Computed values

formula  space group  system  theory  remark  result
BaCu2Ge  No. 12  -  r2SCAN+SOC  -  electronic density of states near the Fermi level (within about 0.4 eV) 0.386 states/eV per atom
Bi2Se2Te  -  S_Se (6-fold site) in a sheet, 1/14 substitution  PBEsol  doubtful  ionization potential 5.46 eV
AlBiTaNbO8  No. 3  -  TASK  -  orientationally averaged effective hole mass (harmonic average) 1.025 m₀; optical transition energy (median) 8.143 eV
Sr2ZnO3  No. 15  -  PBEsol  -  G_VRH 44.03 GPa; Young's modulus (Voigt–Reuss–Hill average) 113.1 GPa; Poisson's ratio (Hill) 0.285
BaMgCu2  No. 194  -  PET-MAD-S 1.6 (machine-learned potential)  without LO-TO splitting  highest optical phonon frequency at Γ 285 cm-1
orthorhombic yttrium nickelate perovskite  -  Cr_Y, 1/8 substitution  PBEsol+DMFT  -  largest local d moment surviving at long times in the paramagnet 2.931 μ_B; maximum instantaneous local moment of a d shell 3.098 μ_B
ScAlN2  No. 99  V_Al^{×} (site 2 of 3), cell size N_atoms = 48  HSE06  doubtful: the moment doesn't fit the electron count, so bands are partly filled on this k-mesh  theoretical widest DOS gap near the Fermi level EF 0.545 eV; theoretical HOMO-LUMO gap 0.000 eV; net spin magnetic moment per cell 2 μ_B; largest on-site spin moment 0.487 μ_B
AuAgCu2  No. 123  V_Au^{×}, cell size N_atoms = 32  r2SCAN  -  mean outward relaxation of the nearest neighbours around the defect -0.047 Å; maximum host-atom displacement 0.098 Å